Simulation summary

[MACE-MPA-0 (machine-learned potential)] MnCuSrGe₂ (space group I-4m2), uniaxial ε_[001] = +3%, ε⊥ = 0: energy relative to the unstrained structure = 4.749 meV per atom, tension-positive uniaxial stress = 2.479 GPa
[r²SCAN+D3(BJ)] WCl₃Br (space group C2/m), pressurized to 2 GPa: cell length a = 11.60 Å, b = 6.545 Å, lattice parameter c = 7.870 Å, ρ = 5.448 g cm⁻³, average nearest-neighbor distance = 2.372 Å, shortest Br–neighbor distance in the first coordination shell = 2.634 Å
[CHGNet 0.3.0 (machine-learned potential)] Al₃Ni₂Co₃Ti₂ (space group P4mm), under uniaxial strain of +3% in the [100] direction: mean atomic volume = 12 Å³ per atom
[r2SCAN] BiInSi₂O₇ (space group C2): mean In-site bond distance (CN = 4) = 2.150 Å